We ran r²SCAN ΔSCF on r²SCAN+rVV10 geometries on a surface Ru atom (bonded to H and 9 Ru; level with the adsorbate-free surface's top heavy atom) beside intact adsorbed Hf(NEtMe)4 on clean Ru(0001) (0.63 nm⁻² coverage) (remark: its lab check passed, but had no case like this) and found that its Ru 3d5/2 core-electron binding energy (CEBE) from E$_F$ on a scale anchored to one measured line is 279.68 eV, its Ru 3d5/2 CLS relative to the substrate component is -0.32 eV, its initial-state contribution to the substrate-referenced ruthenium 3d5/2 binding-energy shift is -0.27 eV and its relaxation contribution to the Ru 3d5/2 chemical shift with respect to the substrate peak is -0.05 eV.
When a surface Ru atom (bonded to 6 Al and 4 Ru, and to F and B of the adsorbate; 0.1 Å above the adsorbate-free surface's top heavy atom; one of 2 alike) beside intact adsorbed BF3 on bare RuAl(110) (coverage 1.00 per nm²) is calculated with r²SCAN ΔSCF on r²SCAN+rVV10 geometries (remark: its lab check passed, but had no case like this; its calibration, in a metal, may not carry over), the Ru 3d5/2 core-electron binding energy (CEBE) from E$_F$ on a scale anchored to one measured line is 278.69 eV.
We ran r²SCAN ΔSCF on r²SCAN+rVV10 geometries on a Ru atom (in O3Ru; bonded to 3 O, and to 2 Cu of the surface) of the adsorbed product of the step RuO4 → RuO3* + O* on clean Cu(111) (1.14 nm⁻² coverage) (remark: its lab check passed, but had no case like this; its calibration, in a metal, may not carry over; the product may have lower forms; less sure for a transition metal in a compound) and found that its Ru 3d5/2 core-electron binding energy (CEBE) from E$_F$ on a scale anchored to one measured line is 281.25 eV.
When a Ru atom (in O2Ru; bonded to 2 O, and to 4 Mo of the surface) of reacted RuO4 (split into ORu (on Mo) and 3 × O (on Mo)) on clean Mo(110) (0.89 nm⁻² coverage) is calculated with PBEsol ΔSCF on r²SCAN+rVV10 geometries (remark: its lab check passed, but had no case like this; its calibration, in a metal, may not carry over; other products may be lower; less sure for a transition metal in a compound), the Ru 3d5/2 core-electron binding energy (CEBE) from E$_F$ on a scale anchored to one measured line is 279.25 eV.
When a Ru atom (bonded to 9 C, and to Si of the surface) of intact adsorbed RuCp2 on clean Si(100)-p(2×2) with buckled dimers (0.85 nm⁻² coverage) is calculated with HSE06 ΔSCF on r²SCAN+rVV10 geometries (remark: its lab check passed, but had no case like this; partly dissociated, with a bond stretched by over 18%; its calibration, in a metal, may not carry over; less sure for a transition metal in a compound), the Ru 3d5/2 binding energy (referenced to the vacuum level of the adsorbate-free surface, calibrated to one measured line) is 285.76 eV.